low-density a-SiO₂ with one extra Co atom, ground-state site in each structural model, averaged over models by PBEsol on r2SCAN geometries (remark: not checked against measurements; the glass is a bond-switching model) -> transition level above valence band (+2/+1) 1.18 eV, transition level above valence band (+1/0) 3.01 eV, transition level above valence band (0/-1) 4.99 eV